DFT results

Task: estimate the HSE result for Mg3MoO6 (R3, #146).
Answer: calculated band-gap energy 3.99 eV

Q: What does r²SCAN give for CuReO4 (P3121)?
A: The calculated band-gap energy is 1.63 eV.

Q: What does HSE give for HgCdAl4Te8 (C2, #5)?
A: The calculated band-gap energy is 2.09 eV.

Q: What does HSE give for BeGeSi29N40 (P1, #1)?
A: The calculated band-gap energy is 4.42 eV.

Q: What does HSE give for Bi3InO6 (Ia-3)?
A: The calculated band-gap energy is 3.39 eV.

Q: What does HSE give for beta-CuI (P63mc, #186)?
A: The calculated band-gap energy is 2.75 eV.
In the lab, CuI (sphalerite, F-43m) shows a band gap of 2.95 eV (298 K, direct).

Q: What does HSE give for CsGaS2-mC16?
A: The calculated band-gap energy is 4.42 eV.

Q: What does HSE give for Ra2CdO3 (Pnma, #62)?
A: The calculated band-gap energy is 2.79 eV.

Q: What does r²SCAN give for SrCaSiO4 (P21/c, #14)?
A: The calculated band-gap energy is 5.36 eV.

Q: What does r²SCAN give for RhIrGa2 (P4/mmm, #123)?
A: The calculated band-gap energy is 0.00 eV.

Q: What does HSE06+D3 give for AuInS2 (P42/m, #84)?
A: The calculated band-gap energy is 3.70 eV.

Task: estimate the r²SCAN result for LiF (Pnma, #62).
Answer: calculated band-gap energy 8.29 eV
Experimentally, LiF (Fm-3m) has a band gap of 13.6 eV (direct).